Compound	Symmetry	System	Functional	Remark	Result
MgFe6Ge6	P6/mmm	neutral Fe-on-Ge antisite (site 2 of 3), 39-atom cell	DFT-HSE06	-	density of states within about 0.4 eV of the Fermi level 0.329 states/eV per atom; spin polarisation near the Fermi level -27.84 %; net spin moment of the cell 50.48 μB; largest spin moment on one atom 3.356 μB
Ti5Si3	I4/mcm	neutral interstitial B atom, 32 atoms per supercell	DFT (LDA)	-	density of states within about 0.4 eV of the Fermi level 0.992 states/eV per atom
La2IrGe3	P6/mmm	Pd incorporated on the Ir sublattice, substituted fraction x = 1/4	r2SCAN-L	-	density of states within about 0.4 eV of the Fermi level 0.430 states/eV per atom
MgYAu4Zn2	R-3m	Lu incorporated on the Y sublattice, substituted fraction x = 1/4	r2SCAN+D3(BJ)-ATM	-	density of states within about 0.4 eV of the Fermi level 0.343 states/eV per atom
BaAuO2	C2/m	-	r2SCAN+D3(BJ)-ATM	-	density of states within about 0.4 eV of the Fermi level 1.109 states/eV per atom
Ba2CaAu3Sn4	P-4m2	neutral Ba interstitial, 30 atoms per supercell	HSEsol	-	density of states within about 0.4 eV of the Fermi level 0.339 states/eV per atom
NiAl3	Pnma	-	r2SCAN+SOC	-	density of states within about 0.4 eV of the Fermi level 0.267 states/eV per atom
Ba3YHf2O9	P-3m1	K incorporated on the Ba sublattice (site 1 of 2), doped with 16.7% potassium	HSE12s	doubtful: a missing or small moment may come from starting with too little spin, or none	density of states within about 0.4 eV of the Fermi level 0.568 states/eV per atom
Ba2Ag3In4Ga	P-4m2	-	DFT-PBEsol	doubtful: it relaxed to a cell whose proportions differ from the given one's by over 8%	density of states within about 0.4 eV of the Fermi level 0.547 states/eV per atom
ZrTiPd	P4/nmm	Hf incorporated on the Zr sublattice, substituted fraction x = 1/8	DFT-r2SCAN	-	density of states within about 0.4 eV of the Fermi level 0.753 states/eV per atom
ScPdNi4	F-43m	neutral vacancy on the Sc sublattice, 24 atoms per supercell	r2SCAN+rVV10	-	density of states within about 0.4 eV of the Fermi level 1.333 states/eV per atom
Ba2ZnSi3	Fmmm	neutral vacancy on the Ba sublattice (next to 8 Si and 4 Zn), 24 atoms per supercell	DFT-HSE06	-	density of states within about 0.4 eV of the Fermi level 0.253 states/eV per atom
NbTi2Si2C5	P3m1	neutral vacancy on the C sublattice (next to 3 Nb and 1 Si), 30 atoms per supercell	DFT-PBEsol	-	density of states within about 0.4 eV of the Fermi level 0.336 states/eV per atom
TiNb2Mo5	I4/mmm	vanadium incorporated on the Ti sublattice, substituted fraction x = 1/4	r2SCAN+SOC	-	density of states within about 0.4 eV of the Fermi level 0.710 states/eV per atom
PtCu3	Pm-3m	-	WC	-	density of states within about 0.4 eV of the Fermi level 0.516 states/eV per atom
Zr5Ru6Al	C2/m	Hf incorporated on the Zr sublattice (site 3 of 3), substituted fraction x = 1/10	vdW-DF3-opt2	-	density of states within about 0.4 eV of the Fermi level 0.299 states/eV per atom
TiNb3	Fm-3m	Sc incorporated on the Ti sublattice, substituted fraction x = 1/8	DFT-PBEsol	-	density of states within about 0.4 eV of the Fermi level 1.598 states/eV per atom
Ba2SnBi2	P4/mbm	neutral H interstitial, 30-atom cell	DFT-HSE06	-	density of states within about 0.4 eV of the Fermi level 0.381 states/eV per atom
Zr6RhBi2	P-62m	-	TM	-	density of states within about 0.4 eV of the Fermi level 0.838 states/eV per atom
TiFe4Au	F-43m	Mn incorporated on the Ti sublattice, substituted fraction x = 1/4	WC	doubtful	density of states within about 0.4 eV of the Fermi level 1.038 states/eV per atom; spin polarisation near the Fermi level -26.27 %; net spin moment of the cell 34.7 μB; largest spin moment on one atom 3.471 μB
Mg2RhIn3	Pmma	neutral Mg interstitial, 24 atoms per supercell	DFT-HSE06	-	density of states within about 0.4 eV of the Fermi level 0.232 states/eV per atom
TaVGe	Pnma	-	DFT-PBEsol	-	density of states within about 0.4 eV of the Fermi level 0.472 states/eV per atom
D022 TaAl3	-	Au incorporated on the Ta sublattice, substituted fraction x = 1/9	OFR2	-	density of states within about 0.4 eV of the Fermi level 0.225 states/eV per atom
infinite-layer SrCuO2	P4/mmm	Bi substituting for Cu, 1 in 8	r2SCAN+SOC	doubtful: the average over energy may be far from the value at the Fermi level itself, and can even change the other way	density of states within about 0.4 eV of the Fermi level 0.164 states/eV per atom
Mg3Ni2Ga	Fd-3m	-	mTASK	-	density of states within about 0.4 eV of the Fermi level 0.405 states/eV per atom
Heusler MnCo2Si	-	Sc incorporated on the Co sublattice, substituted fraction x = 1/16	DFT-PBEsol	doubtful: the average over energy may be far from the value at the Fermi level itself, and can even change the other way	density of states within about 0.4 eV of the Fermi level 0.450 states/eV per atom; spin polarisation near the Fermi level 19.22 %
NbPd12Sn3	P4/mmm	neutral vacancy on the Pd sublattice (site 4 of 5), 32 atoms per supercell	optB86b-vdW	-	density of states within about 0.4 eV of the Fermi level 0.416 states/eV per atom
Ag4CuIn3	P3m1	-	HISS	-	density of states within about 0.4 eV of the Fermi level 0.238 states/eV per atom
PtCu6	I4/mmm	neutral Cu vacancy (site 3 of 3), 35-atom cell	DFT-PBEsol	-	density of states within about 0.4 eV of the Fermi level 0.406 states/eV per atom
Ir4YBiO12	C2/m	-	DFT-PBEsol	-	density of states within about 0.4 eV of the Fermi level 0.664 states/eV per atom; spin polarisation near the Fermi level -9.40 %; largest spin moment on one atom 0.448 μB
HfIrCu4	F-43m	Pd incorporated on the Ir sublattice, substituted fraction x = 1/4	SOGGA	-	density of states within about 0.4 eV of the Fermi level 0.559 states/eV per atom
Ti2CuAl	P3m1	-	DFT-HSE06	-	density of states within about 0.4 eV of the Fermi level 0.622 states/eV per atom